HSE06 hybrid DFT gives Li2MgSc4Ge2Si6O24 [P-1] (temperature: 300) a κ_L,avg (300 K, isotopically pure, BTE, HSE06) of 3.72 W m-1 K-1, a HSE06-BTE ratio of four-phonon to total scattering for heat-conducting modes at T = 300 K of 14.3 % and a phonon mean free path at 50% cumulative lattice thermal conductivity at 300 K (BTE, HSE06) of 17.3 nm. HSE06 hybrid DFT predicts that Cu2Ta4O11 [C2/c] (temperature: 300) has a κ_L,avg (300 K, isotopically pure, BTE, HSE06) of 2.57 W m-1 K-1, a HSE06-BTE ratio of four-phonon to total scattering for heat-conducting modes at T = 300 K of 14.7 % and a phonon mean free path at 50% cumulative lattice thermal conductivity at 300 K (BTE, HSE06) of 8.1 nm.